intermetallic Ti3W5 in Im-3m / DFT (r2SCAN) / volume per atom: 15.8 A^3/atom
C3BrN in P21/m, under an applied pressure of 1 GPa / PBEsol+D3 / volume per atom: 15.6 A^3/atom